Computed values

- Al2Ti in Cmmm, with the a axis shorter than b: RPBE + Boltzmann transport (remark: the same calculation in r2SCAN missed its lab check) λa at 295 K, electron mean free path from (ρλ)_a/ρph,a 9.96 nm, λb at 295 K, electron mean free path from (ρλ)_b/ρph,b 9.99 nm, phonon-limited electron mean free path at 295 K along the c axis, calculated as ρλ divided by the phonon-limited resistivity 9.59 nm, electron mean free path along [100], weighted by contribution to the current, at 295 K 10.7 nm, current-weighted electron mean free path along the b axis at 295 K 10.7 nm, current-weighted electron mean free path along the c axis at 295 K 10.4 nm
- C11b moly disilicide: r2SCAN + Boltzmann transport (remark: this method missed its lab check) λa at 295 K, electron mean free path from (ρλ)_a/ρph,a 35.7 nm, phonon-limited electron mean free path at 295 K along the c axis, calculated as ρλ divided by the phonon-limited resistivity 41.1 nm, electron mean free path along [100], weighted by contribution to the current, at 295 K 38.0 nm, current-weighted electron mean free path along the c axis at 295 K 42.1 nm
- Heusler Ni₂ZrAl: RPBE + Boltzmann transport (remark: the same calculation in r2SCAN missed its lab check; the lattice has imaginary phonons at 295 K in one or more functionals; the mean free path is too short for Boltzmann transport to be reliable) λ_mfp at 295 K, from ρλ/ρe-ph 1.64 nm, current-weighted mean electron scattering length λ_mfp at 295 K 2.01 nm
- W₂CoB₂ in Immm, orthorhombic: r2SCAN+SOC + Boltzmann transport (remark: the same calculation in r2SCAN missed its lab check) λa at 295 K, electron mean free path from (ρλ)_a/ρph,a 5.25 nm, λb at 295 K, electron mean free path from (ρλ)_b/ρph,b 5.58 nm, phonon-limited electron mean free path at 295 K along the c axis, calculated as ρλ divided by the phonon-limited resistivity 5.48 nm, electron mean free path along [100], weighted by contribution to the current, at 295 K 5.57 nm, current-weighted electron mean free path along the b axis at 295 K 6.07 nm, current-weighted electron mean free path along the c axis at 295 K 5.95 nm